With DFT-PBEsol, we obtain for the (110) surface plane of HfZrNbN₃ in No. 107 (6.7 Å slab) an average DOS within approximately ±0.2 eV of the Fermi level of 0.459 states/eV per atom.

With r²SCAN+rVV10, we obtain for the (010) surface of TiAlAs in Fdd2 (6.7 Å film) an average DOS within approximately ±0.2 eV of the Fermi level of 0.812 states/eV per atom.